r2SCAN and r2SCAN+rVV10 gives HgZnSe2 (space group P-4m2) a total (electronic + ionic) dielectric constant of 17.4.
DFT-r2SCAN predicts that orthorhombic KNaSnF6 (space group No. 33) has a total (electronic + ionic) dielectric constant of 4.8.